Simulation summary

glassy As2Se3, one N2 molecule, guest stationary in the most stable position of one cell, its centre 3.27 Å from the nearest atom of the empty glass, nearest guest–host pair N–Se at 3.38 Å; r2SCAN+rVV10 (remark: a learned potential made the glass); guest harm. vib. freq. (highest, glass fixed) 2480 cm^-1; guest harm. vib. freq. (2nd highest, glass fixed) 120 cm^-1; 3rd highest harmonic frequency of the guest (host atoms fixed) 100 cm^-1; 4th highest harmonic normal-mode frequency of the gas species with the glass network fixed 60 cm^-1; 5th highest harmonic normal-mode frequency of the gas species with the glass network fixed 50 cm^-1
glassy GeO2, one triplet O2 molecule, most stable site in a single supercell, center 3.15 Å from the nearest unperturbed host atom, shortest guest–host distance d(O–O) = 3.05 Å, static; r2SCAN+rVV10 (remark: a learned potential made the glass; the search can miss sites where the gas takes an electron or reacts); guest harm. vib. freq. (highest, glass fixed) 1630 cm^-1; guest harm. vib. freq. (2nd highest, glass fixed) 90 cm^-1; 3rd highest harmonic frequency of the guest (host atoms fixed) 70 cm^-1; 4th highest harmonic normal-mode frequency of the gas species with the glass network fixed 60 cm^-1; 5th highest harmonic normal-mode frequency of the gas species with the glass network fixed 60 cm^-1; 6th highest harmonic normal-mode frequency of the gas species with the glass network fixed 50 cm^-1
a-SiO_x with x = 1.75 (simulation cell: Si40O70), one NH3 molecule, guest stationary in the most stable position of one cell, its centre 2.29 Å from the nearest atom of the empty glass, nearest guest–host pair H–O at 1.94 Å; r2SCAN+rVV10 (remark: the glass is a bond-switching model); 7th highest harmonic normal-mode frequency of the gas species with the glass network fixed 790 cm^-1; 8th highest harmonic normal-mode frequency of the gas species with the glass network fixed 760 cm^-1; 9th highest harmonic normal-mode frequency of the gas species with the glass network fixed 400 cm^-1; 10th highest harmonic normal-mode frequency of the gas species with the glass network fixed 260 cm^-1; 11th highest harmonic normal-mode frequency of the gas species with the glass network fixed 230 cm^-1; 12th highest harmonic normal-mode frequency of the gas species with the glass network fixed 220 cm^-1
glassy TiSi2O6, one H2O molecule, at one cell's bottleneck, in a ring of 3 Ti, 6 Si and 9 O atoms, centred 2.05 Å from the nearest atom of the undisturbed glass, closest contact H to O 1.85 Å, at the transition state; r2SCAN+rVV10 (remark: a learned potential made the glass; bonds of the glass change; a lower path may be missing); guest harm. vib. freq. (highest, glass fixed) 3830 cm^-1; guest harm. vib. freq. (2nd highest, glass fixed) 3710 cm^-1; 3rd highest harmonic frequency of the guest (host atoms fixed) 1600 cm^-1; 4th highest harmonic normal-mode frequency of the gas species with the glass network fixed 470 cm^-1; 5th highest harmonic normal-mode frequency of the gas species with the glass network fixed 390 cm^-1; 6th highest harmonic normal-mode frequency of the gas species with the glass network fixed 390 cm^-1
glassy Y2O3, one H2 molecule, at one cell's bottleneck, in a ring of 5 Y and 5 O atoms, centred 1.3 Å from the nearest atom of the undisturbed glass, closest contact H to O 1.81 Å, at the transition state; r2SCAN+rVV10 (remark: a learned potential made the glass; bonds of the glass change; for the intact gas, which may also react with the glass); guest harm. vib. freq. (highest, glass fixed) 3670 cm^-1; guest harm. vib. freq. (2nd highest, glass fixed) 1290 cm^-1; 3rd highest harmonic frequency of the guest (host atoms fixed) 920 cm^-1; 4th highest harmonic normal-mode frequency of the gas species with the glass network fixed 750 cm^-1; 5th highest harmonic normal-mode frequency of the gas species with the glass network fixed 510 cm^-1
SiO2 glass of ordinary density modelled by the bond-switching method, one HF molecule, at one cell's bottleneck, in a ring of 7 Si and 7 O atoms, centred 2.41 Å from the nearest atom of the undisturbed glass, closest contact H to O 1.66 Å, at the transition state; r2SCAN+rVV10 (remark: the glass is a bond-switching model); guest harm. vib. freq. (highest, glass fixed) 3590 cm^-1; guest harm. vib. freq. (2nd highest, glass fixed) 760 cm^-1; 3rd highest harmonic frequency of the guest (host atoms fixed) 620 cm^-1; 4th highest harmonic normal-mode frequency of the gas species with the glass network fixed 210 cm^-1; 5th highest harmonic normal-mode frequency of the gas species with the glass network fixed 170 cm^-1
amorphous MgSiO3, one H2O molecule, at one cell's bottleneck, in a ring of 2 Mg, 5 Si and 7 O atoms, centred 1.75 Å from the nearest atom of the undisturbed glass, closest contact H to O 1.85 Å, at the transition state; r2SCAN+rVV10 (remark: a learned potential made the glass; for the intact gas, which may also react with the glass; one of the path's saddles is unconfirmed, so the barrier may be too low; a lower path may be missing); guest harm. vib. freq. (highest, glass fixed) 3790 cm^-1; guest harm. vib. freq. (2nd highest, glass fixed) 3480 cm^-1; 3rd highest harmonic frequency of the guest (host atoms fixed) 1510 cm^-1; 4th highest harmonic normal-mode frequency of the gas species with the glass network fixed 920 cm^-1; 5th highest harmonic normal-mode frequency of the gas species with the glass network fixed 610 cm^-1; 6th highest harmonic normal-mode frequency of the gas species with the glass network fixed 480 cm^-1
amorphous Y2Si2O7, one N2 molecule, at one cell's bottleneck, in a ring of 3 Y, 2 Si and 5 O atoms, centred 1.74 Å from the nearest atom of the undisturbed glass, closest contact N to O 2.27 Å, at the transition state; r2SCAN+rVV10 (remark: a learned potential made the glass; bonds of the glass change; a lower path may be missing); guest harm. vib. freq. (highest, glass fixed) 2370 cm^-1; guest harm. vib. freq. (2nd highest, glass fixed) 430 cm^-1; 3rd highest harmonic frequency of the guest (host atoms fixed) 310 cm^-1; 4th highest harmonic normal-mode frequency of the gas species with the glass network fixed 250 cm^-1; 5th highest harmonic normal-mode frequency of the gas species with the glass network fixed 210 cm^-1